First-principles data

We ran DD-PBE0 on HSE06 geometries on Ru_Ga in GaN (charge +2, spin 1/2, about Cs symmetry, nucleus: Ru with 4 N at 1.88 to 1.93 Å, part of the defect and with the most spin) (remark: not checked against measurements) and found that its quadrupole coupling eQVzz/h of ¹⁰¹Ru is 169 MHz.